Computed values

1. AlN glass, reaction Al-N + CH3OH → Al-OCH3 + H-N of one molecule with one Al-N bond, one site picked for a low TS, d(Al–N) = 1.86 Å, CN(attacked Al) = 4 N, CN(leaving N) = 4 Al, ∠Al–N–Al = 86°, 107°, 162° to the bond: r²SCAN on r²SCAN+rVV10 geometries (remark: the same calculation in r2SCAN+rVV10 missed its lab check on reaction energies; a learned potential made the glass; other bonds change too; the search is unsure in glasses with a metal; the molecule falls apart with no barrier; the attacked bond doesn't fully break) reaction energy relative to the gas-phase molecule and the pristine glass (negative = exothermic) 2.21 eV
2. clean Pt(111) surface, surface Pt atom (bonded to 9 Pt, and to O of the adsorbate; level with the adsorbate-free surface's top heavy atom) beside intact adsorbed acetylacetone (enol), at a coverage of 0.94/nm²: PBEsol ΔSCF on r²SCAN+rVV10 geometries (remark: its lab check passed, but had no case like this) Pt 4f7/2 BE (vs. EF, one-point calibration to experiment) 71.23 eV, binding energy offset of the platinum 4f7/2 photoemission peak from the substrate's own peak 0.17 eV
3. bilayer of PtSSe (S-Pt-Se from the bottom) on GaS midway between AbbA BaC and AbbA CbA stacking, site order bottom to top, uppercase = anion, coherently strained layers: optB86b-vdW (remark: not checked against measurements) ΔV (top vacuum − bottom vacuum) 561.1 mV
4. rocksalt SrO with 4 Sr replaced by Be in a supercell of 16 formula units, one SQS supercell relaxed to zero stress, P1 symmetry, apc ≤ bpc ≤ cpc, monodomain, fixed-strain response at T = 0 K: r²SCAN+rVV10 with PBEsol's Born charges and ε∞ (remark: not checked against measurements) large-signal permittivity along b over ±1 MV/cm 12.5, field-induced polarization along b at 1 MV/cm 1.02 μC cm⁻², ESD at 1 MV/cm along b 0.51 J/cm³
5. cubic boron arsenide (F-43m), He_i diffusion, path: the lowest for long-range travel, charge 0: PBEsol (remark: not checked against measurements) migration energy 1.22 eV, pressure derivative of the migration barrier, dE_m/dP 2.2 Å3, biaxial strain sensitivity of the activation energy for migration, (001) plane, tension positive -29 meV/%, lower limit over orientations of the slope of hopping barrier versus tensile strain, uniaxial loading along [110] -47 meV/%, highest change in migration barrier per unit tensile strain over all orientations, uniaxial stress along [110] 18 meV/%
6. clean Rh(111) surface, band of the antisymmetric Rh-C stretch of C bonded to O and three Rh (mixed with the skeletal bend at C bonded to O and three Rh; skeletal bend at Rh bonded to C and 9 Rh; 2 modes per cell) at the reacting site after the step CoCp(CO)2 → Co(C5H5)(CO)* + CO*, 1.0 nm² supercell: rev-vdW-DF2 (remark: such values missed their lab check in r2SCAN+rVV10; the product may have lower forms) intensity-weighted band centre (harmonic) 315 1/cm
7. O-site N near the a-HfO2/a-InGa3Zn2O8 interface, a-InGa3Zn2O8 side, 2.3 Å from interface 1, local coordination 2 Ga + 1 In: HSE06 (remark: one site in one model; a metastable level; the glass itself may hold the carrier; includes a wider rearrangement of the stack; not converged with the cell's size; this method missed its lab check; includes rebonding) mass-weighted distortion ΔQ (+3/+2) 29.5 amu^½ Å
8. the reaction HF* → F* + H* on Al-terminated Al3Ta(110) precovered with 17.2 F per nm², 1.4 nm² cell: r²SCAN+rVV10//rev-vdW-DF2 (remark: the same calculation in rev-vdW-DF2 missed its lab check on clean surfaces' barriers; the layer has a lower arrangement that the search missed; the surface itself rearranges; counts from the reactant's rearranged layer; the top may be too high, as its layer is in a higher form than the reactant's; may include a further rebuilding of the surface; the layer is metastable) saddle-point energy with respect to the gaseous reactant 0.60 eV